First-principles data

Ni4RhSc (F-43m), neutral Rh monovacancy (V_{Rh}), 24-atom supercell, referenced to the pure elements
functional: r2SCAN
defect formation energy: 1.81 eV

Al3Y9N2 (P-3m1), neutral antisite Al on the N sublattice (Al_{N}), 28-atom supercell, referenced to the pure elements
functional: LDA
remark: doubtful: it includes the strain energy of another functional's geometry
defect formation energy: 6.97 eV

CoFe14Ge (Cmmm), neutral Fe monovacancy (V_{Fe}) (site 3 of 6), 32-atom supercell, referenced to the pure elements
functional: MACE-MPA-0 (machine-learned potential)
defect formation energy: 2.25 eV

AlGaAsSb (P1), neutral As monovacancy (V_{As}) (site 2 of 3), 36-atom supercell, referenced to the pure elements
functional: vdW-DF2
remark: doubtful: it includes the strain energy of another functional's geometry
defect formation energy: 2.56 eV

RhZnScO4 (Imma), neutral antisite Zn on the Sc sublattice (Zn_{Sc}), 28-atom supercell, referenced to the pure elements
functional: SOGGA
remark: doubtful: it includes the strain energy of another functional's geometry
defect formation energy: 5.71 eV

W2Se3Te (P-6m2), neutral W monovacancy (V_{W}) (site 1 of 3), 36-atom supercell, referenced to the pure elements
functional: vdW-DF2
remark: doubtful: it includes the strain energy of another functional's geometry
defect formation energy: 3.27 eV

Rh6LaSe8 (R-3), neutral antisite Se on the Rh sublattice (Se_{Rh}), 30-atom supercell, referenced to the pure elements
functional: HSE06
remark: doubtful: it includes the strain energy of another functional's geometry
defect formation energy: 1.73 eV

BiCu3O4 (Pm-3n), neutral Bi monovacancy (V_{Bi}), 32-atom supercell, referenced to the pure elements
functional: r²SCAN+SOC
remark: doubtful: it includes the strain energy of another functional's geometry
defect formation energy: 1.64 eV

NiAs-type MgSe (P63/mmc), neutral Se vacancy, 36-atom cell, Se-rich
functional: r²SCAN-L
defect formation energy: 4.46 eV

Ba2Au3Sn4As (P-4m2), neutral Au-on-Sn antisite (site 1 of 3), 30-atom cell, from the pure elements
functional: r²SCAN+SOC
remark: doubtful: it includes the strain energy of another functional's geometry
defect formation energy: 0.59 eV

PbBaCl4 (P4/mmm), neutral antisite Ba on the Pb sublattice (Ba_{Pb}), 24-atom supercell, referenced to the pure elements
functional: r2SCAN
defect formation energy: -4.70 eV

Na2KAsI6 (R3), neutral K monovacancy (V_{K}), 40-atom supercell, referenced to the pure elements
functional: LDA
remark: doubtful: it includes the strain energy of another functional's geometry
defect formation energy: 4.04 eV